{"compound": "lithium tantalum molybdenum oxide (Li8Ta7MoO24)", "space_group": "Cm, monoclinic", "method": "r2SCAN", "bulk modulus [GPa]": 79}
{"compound": "Hg7Cd8OsTe8S8", "space_group": "P1", "method": "r2SCAN+rVV10", "bulk modulus [GPa]": 48}
{"compound": "Zn2GaO2N", "space_group": "Cmc21, orthorhombic", "method": "r2SCAN+rVV10", "bulk modulus [GPa]": 164}
{"compound": "ScPtZn", "space_group": "Cmcm", "method": "r2SCAN+rVV10", "bulk modulus [GPa]": 138}